DFT results

According to PBEsol ΔSCF on r2SCAN geometries, a Cu–Sn defect pair (Cu_Ga–Sn_Ga) in zinc blende GaAs (F-43m) (charge -1, atom: Cu with 4 As at 2.35 Å, part of the defect) (remark: such values missed their lab check, which had only other elements; one k-point can split like atoms by about 0.3 eV) has a core-level Cu 2p binding-energy shift (relative to Cu on Ga's site at charge -2) of 0.30 eV.